- thermal ALD of molybdenum films on Mo(110) from MoO$_2$Cl$_2$, with NH$_3$ as the second reactant, doses: 10 Pa for 2 s then 100 Pa for 10 s, with 5 s purges: a mean-field microkinetic model on r²SCAN+rVV10//rev-vdW-DF2 (worse than guessing on published processes) (remark: this model missed its lab check; saturation is unsure, as dense layers rebuild the surface; no growth of Mo, with solid MoN favoured; that may be false, as this functional puts deposition too far uphill; not yet steady) net growth per cycle of molybdenum at a deposition temperature of 100 °C 0.0056 atoms/nm²